{"formula": "YTi2Ir2", "case": "thin (100)-oriented layer, slab thickness of about 8 Å, indexed in the ordered cell, Ir atoms nearest the surface replaced with Pt", "xc": "DFT-HSE06", "remark": "doubtful", "work function [eV]": 3.61}